First-principles data

crystal & space group & system & method & remark & result \\
\hline
NbAgCs2Se4 & C2/c, no. 15 & Sb dopant on a Se site (Sb_Se), 1 in 16 & HSE06 & - & calculated widest band gap in the vicinity of the Fermi level 1.085 eV; calculated HOMO-LUMO gap 1.085 eV; net spin magnetic moment per cell 1 Bohr magnetons; largest local magnetic moment (spin contribution) 0.350 Bohr magnetons \\
gallium aluminum selenide (GaAlSe$_{3}$) & - & sheet & BEEF-vdW & - & calculated widest band gap in the vicinity of the Fermi level 1.831 eV; calculated HOMO-LUMO gap 1.831 eV \\
CsLiTeCl$_{6}$ & P312 & neutral cesium interstitial (Cs$_\text{i}$), 27-site supercell & LDA & - & calculated widest band gap in the vicinity of the Fermi level 2.536 eV; calculated HOMO-LUMO gap 0.000 eV \\
scheelite-type SrMoO$_{4}$ & I4$_{1}$/a & cobalt incorporated on the molybdenum sublattice (Co$_\text{Mo}$), with 25% cobalt & HSE06 & doubtful: the run may have ended in a false, metastable or unconverged electronic or spin state & calculated widest band gap in the vicinity of the Fermi level 2.134 eV; calculated HOMO-LUMO gap 2.134 eV; net spin magnetic moment per cell 3 Bohr magnetons; largest local magnetic moment (spin contribution) 1.777 Bohr magnetons \\